DFT results

r2SCAN meta-GGA run on alpha-quartz SiO2 [P3221], C on Si's site next to Ge on Si's site, charge 0 finished: Bader effective charge of an individual O atom at a distance of 0.7 Å from the defect center = -1.20 e, Bader effective charge of an individual O atom at a distance of 1.9 Å from the defect center = -1.41 e, Bader effective charge of an individual O atom at a distance of 2.3 Å from the defect center = -1.46 e, Bader effective charge of an individual O atom at a distance of 2.4 Å from the defect center = -1.40 e, Bader effective charge of an individual O atom at a distance of 2.5 Å from the defect center = -1.40 e, Bader effective charge of an individual O atom at a distance of 2.7 Å from the defect center = -1.46 e
r2SCAN ΔSCF on r2SCAN+rVV10 geometries run on amorphous InGaZnO₄ surface at a coverage of 6.9 OH per nm², C atom (in C4H10Al; bonded to 2 H, C and Al; C-C 1.54 Å, C-Al 2.01 Å) of reacted AlEt3 (split into C4H10Al (on O) and C2H5 (on Ga)), 0.86 nm⁻² coverage (remark: not checked against measurements; one small patch, and a learned potential made the glass; the surface is metastable, as it has a lower form; other products may be lower) finished: C 1s binding energy minus that of C with bonds to 2 H, C and Al in triethylaluminium vapour = -0.98 eV, initial-state part of the C 1s shift (relative to C bonded to 2 H, C and Al in gaseous AlEt3) = 0.23 eV, final-state (screening) part of the C 1s shift (relative to C bonded to 2 H, C and Al in gaseous AlEt3) = -1.21 eV